When the copper scandium gallium oxide Cu2ScGaO4 [P-3m1] is calculated with PBE, the formation energy is -1.8 eV per atom.
We ran PBE on Mg2CuO3 [Immm] and found that its formation energy is -1.9 eV per atom.
When intermetallic Li4CoCuIn2 [R3m] is calculated with RPBE (remark: doubtful: it includes the strain energy of another functional's geometry), the formation energy is -0.1 eV per atom.
When the hafnium zirconium sulfide HfZr3S8 [Cmmm] is calculated with PBE (remark: doubtful: it includes the strain energy of another functional's geometry), the formation energy is -1.3 eV per atom.